DFT results

Task: estimate the r2SCAN result for Pt7SnGe2 (space group I4/mmm).
Answer: lightness in the CIE L*a*b* color space 81, color coordinate a* 0.00, CIELAB b* 2 and chroma (C*ab) 2

Task: estimate the r2SCAN+U result for Pu3F8 (space group Pm-3m).
Answer: saturation magnetisation μ_0M_s 0.99 T and spin polarization of the density of states at the Fermi level 100 %

Task: estimate the r2SCAN+rVV10 result for C19H14IN (space group P-1).
Answer: electron occupation of the 5p subshell per iodine atom 4.9 and occupied I 5p band center relative to the valence band maximum -2.53 eV

Q: What does r2SCAN give for Cs2EuF5 (space group C2/m)?
A: The saturation magnetisation μ_0M_s is 0.40 T.

Q: What does r2SCAN+rVV10 give for La2SiCl2 (space group P-3m1)?
A: The energy spacing of the two uppermost valence bands is 0.00 eV.

Task: estimate the r2SCAN result for Mg4PtAg3 (space group P4/mmm).
Answer: avg. Bader charge (Mg) 1.58 e, avg. Bader charge (Pt) -2.40 e and avg. Bader charge (Ag) -1.31 e

Task: estimate the r2SCAN+rVV10 result for BaRhAuSb2 (space group P4/nmm).
Answer: real part ε1 of the complex permittivity for 633 nm light -1.5 and imaginary part of the dielectric constant at a wavelength of 633 nm 11

Q: What does r2SCAN+rVV10 give for Y5PtSb2 (space group Pnma)?
A: The D(EF) is 0.46 per eV per atom.

Task: estimate the r2SCAN+U+rVV10 shifted to the HSE06 gap result for Ca2MnBr6 (space group P-31m).
Answer: index of refraction at 589 nm for light polarized perpendicular to the c-axis 1.87 and refractive index for 589 nm light polarised parallel to the c-axis 1.83

Task: estimate the r2SCAN result for CaAlSiH (space group P3m1).
Answer: electron occupation of the 3p subshell per aluminum atom 2.2, occupied Al 3p band center relative to the valence band maximum -4.17 eV, electron occupation of the 3p subshell per silicon atom 3.7, occupied Si 3p band center relative to the valence band maximum -2.20 eV, electron occupation of the 1s subshell per hydrogen atom 1.3 and occupied H 1s band center relative to the valence band maximum -5.04 eV

Task: estimate the r2SCAN result for Y3BS2 (space group Fddd).
Answer: avg. Bader charge (Y) 1.79 e, avg. Bader charge (B) -2.33 e and avg. Bader charge (S) -1.52 e

Q: What does r2SCAN+rVV10 give for C10H10N2O4 (space group P21/c)?
A: The volume is 9.8 A^3/atom.

Q: What does r2SCAN+SOC give for RbPd2O3 (space group R-3m)?
A: The VB spin splitting is 0.00 meV, the valence-band spin-splitting coefficient α is 0.00 eV Å, the spin-orbit-induced spin splitting in the conduction band is 0.00 meV and the SOC-induced spin-splitting parameter α (conduction band) is 0.00 eV Å.

Q: What does r2SCAN+rVV10 give for Mg3BiSb (space group P-1)?
A: The electron occupation of the 6s subshell per bismuth atom is 1.8, the occupied Bi 6s band center relative to the valence band maximum is -10.71 eV, the electron occupation of the 6p subshell per bismuth atom is 4.9, the occupied Bi 6p band center relative to the valence band maximum is -2.07 eV, the electron occupation of the 5s subshell per antimony atom is 1.8 and the occupied Sb 5s band center relative to the valence band maximum is -9.25 eV.

Task: estimate the r2SCAN+U result for RbNa7Co2O6 (space group C2/m).
Answer: avg. Bader charge (Rb) 0.78 e, avg. Bader charge (Na) 0.84 e, avg. Bader charge (Co) 1.00 e and avg. Bader charge (O) -1.45 e

Task: estimate the r2SCAN result for La3CuAu2In3 (space group P-62m).
Answer: La 5d contribution to N(EF) in states per eV per La atom 0.67, La 4f contribution to N(EF) in states per eV per La atom 0.070, Cu 3d contribution to N(EF) in states per eV per Cu atom 0.060, Au 5d contribution to N(EF) in states per eV per Au atom 0.054, In 5s contribution to N(EF) in states per eV per In atom 0.034 and In 5p contribution to N(EF) in states per eV per In atom 0.41